BEEF-vdW run on Sn2Te3 [R-3m], neutral B interstitial, 35-atom cell finished: density of states within about 0.4 eV of the Fermi level = 0.482 states/eV per atom
r2SCAN-L run on CsCl-type CaPd [Pm3̄m, cubic], (110)-oriented surface, slab thickness = 7.4 Å (remark: doubtful: it includes the strain energy of another functional's geometry) finished: surface energy = 0.77 J/m²